Compound & Symmetry & Case & Method & Remark & Result & experimental value \\
\hline
Pb$_4$Hg$_2$S$_5$Se & #156 & - & r2SCAN meta-GGA & - & average electron effective mass 0.13 m_0 & - \\
UNI & - & sheet & PBEsol+U & - & largest single-site spin moment (m$_{max}$) 1.630 μB & - \\
HfFeCoSi & #93 & - & HLE17 & - & total magnetic moment per atom 0.36 μ_B/atom & - \\
Cu2NiSn & P4/mmm & - & optB88-vdW & - & D(E) averaged from about 0.2 eV below to about 0.2 eV above E$_F$ 0.469 states/eV per atom; Fermi velocity averaged over the Fermi surface 6.832 10⁵ m/s; VRH shear modulus G 41.66 GPa; E$_{VRH}$ 113.1 GPa; elastic stiffness constant C$_{11}$ 166.5 GPa; elastic stiffness constant C$_{12}$ 129.6 GPa & - \\
AlBPSb & #6 & - & PBEsol+D3(BJ) & doubtful: the k-mesh, or the interpolation on it, may be too coarse & D(E) averaged from about 0.2 eV below to about 0.2 eV above E$_F$ 0.116 states/eV per atom & - \\
CdBiAsO5 & P-1 & +1.5% biaxial strain in the (001) plane & HSE06+BSE & - & binding energy of the lowest Q = 0 exciton 0.538 eV; BSE refractive index at 589 nm 2.223 & - \\
Cr$_5$Fe$_3$ & #65 & - & MACE-MPA-0 (machine-learned potential) & - & average volume per atom 11.6 Å³ per atom & - \\
TiNbZn$_4$ & #216 & - & SCAN & - & D(E) averaged from about 0.2 eV below to about 0.2 eV above E$_F$ 1.004 states/eV per atom & - \\
VSi & #198 & - & BEEF-vdW & - & ΔE$_f$ -0.44 eV per atom & - \\
Ba$_3$SnS$_4$ & #25 & - & GAM & - & average electron effective mass 0.76 m_0 & - \\
MgPb$_2$Zn$_3$Te$_6$ & #25 & using the MgCd$_2$Zn$_3$Te$_6$ cell parameters & DD-r²SCANH & - & theoretical energy gap 1.49 eV & - \\
InAl2B2As5 & P1 & P1 order with 50% unlike pairs & MN15 & - & theoretical energy gap 2.40 eV & - \\
Gd2Pd6In & P-3m1 & -1.5% uniaxial strain along [0001] & PBEsol+DMFT & 4f levels left out & theoretical energy gap 0.00 eV & - \\
V$_3$S$_5$Se & #156 & - & DFT-LDA & doubtful: it includes the strain energy of another functional's geometry & ΔE$_f$ -1.08 eV per atom & - \\
Pt$_2$NiAgAl$_8$ & #10 & - & DFT (PBEsol) & - & theoretical density 7.345 g/cm^3; mean nearest-neighbour distance 2.650 Å; lattice constant a 5.490 Å; b-axis lattice constant 3.870 Å; unit cell dimension c 8.594 Å; conventional unit cell angle β 106.9 degrees & - \\
Nb3Mn5Co3Zn & P3m1 & - & OFR2 & - & total magnetic moment per atom 0.16 μ_B/atom & - \\
mercury(II) cyanamide (HgCN$_2$) & #14 & - & LDA+U & - & theoretical energy gap 1.86 eV & - \\
PSeF$_3$ & #31 & at 8 GPa & r²SCAN+D3(BJ) & - & average volume per atom 14.2 Å³ per atom & - \\
Rb2CaMgSb2 & P-4m2 & -0.5% uniaxial strain along [001] & HSE06 hybrid DFT & - & average lateral strain 0.119 % & - \\
Sr$_3$Ta$_2$ZrO$_9$ & #164 & - & MACE-MPA-0 (machine-learned potential) & - & lowest zone-centre optic mode frequency (negative when imaginary) -57.78 cm^-1 & - \\
tristrontium aluminate (Sr$_3$Al$_2$O$_6$) & #139 & biaxial ε$_∥$ = +1.2%, (100) plane & HSE06 hybrid DFT & - & theoretical direct band gap 3.779 eV & unstrained Sr3Al2O6 (Pa-3): band gap = 6.3 eV \\
Pt2Al3 & P-3m1 & +2% uniaxial strain along [11-20], other dimensions held & r2SCAN meta-GGA & - & mean nearest-neighbour distance 2.516 Å; shortest bond length from Pt to its first coordination sphere 2.500 Å; distance from platinum to the furthest atom in its first coordination sphere 3.007 Å & - \\
CClN & #107 & at 4 GPa & HSE06+BSE & - & binding energy of the lowest Q = 0 exciton 2.101 eV; lowest bright exciton energy 5.307 eV; BSE refractive index at 589 nm 1.782 & - \\
BaIn$_2$SnO$_6$ & #148 & using the SrIn$_2$SnO$_6$ cell parameters & HLE17 & - & theoretical direct band gap 3.604 eV & - \\
Ni$_3$AgSn$_2$Sb & #8 & - & r2SCAN meta-GGA & - & average volume per atom 17.3 Å³ per atom & - \\
ST12 germanium & - & biaxial ε$_∥$ = +1.5%, (100) plane & HSE06 hybrid DFT & - & theoretical energy gap 0.87 eV & - \\
Al$_2$ZrO$_5$ & #63 & - & rigid-ion Morse (force field) & - & lowest zone-centre optic mode frequency (negative when imaginary) 105.2 cm^-1 & - \\
BaPbAu$_2$As$_2$ & #164 & ε$_{biax}$ = +1.6% in the (11$\bar{2}$0) plane, all other strains zero & DFT-LDA & - & D(E) averaged from about 0.2 eV below to about 0.2 eV above E$_F$ 0.175 states/eV per atom & - \\
carbon diselenide (CSe$_2$) & #136 & at 2 GPa & rVV10 & - & average volume per atom 25.2 Å³ per atom & - \\
Cs$_3$TaSe$_4$ & #121 & - & DFT-LDA & - & theoretical energy gap 2.15 eV & - \\
Co$_7$Ni$_5$ & #25 & - & MACE-MPA-0 (machine-learned potential) & - & VRH shear modulus G 108.7 GPa; E$_{VRH}$ 278.6 GPa; Poisson's ratio (Voigt–Reuss–Hill average) 0.281; longitudinal sound speed in the polycrystalline material 6.327 km s⁻¹; v$_t$ (polycrystal) 3.490 km s⁻¹; θ$_D$ from elastic constants 521.6 K & - \\
SrMnP & #129 & at 4.5 GPa & DFT (PBEsol) & - & average volume per atom 19.5 Å³ per atom & - \\